Simulation summary

When monoclinic Ti₃Mn₈In (Cm, #8) is calculated with r²SCAN, the stiffness matrix element C46 is -0.7 GPa.